DFT results

PBEsol predicts that the fcc Ir Σ7(321)[-111] symmetric tilt GB with Ti solute (solute coverage 1.21 atoms/nm²) (remark: the same calculation in r2SCAN missed its lab check; the solute's site lies off the boundary plane) has a most negative segregation energy among the sites, from the most stable site in bulk Ir (negative = attractive) of -0.04 eV.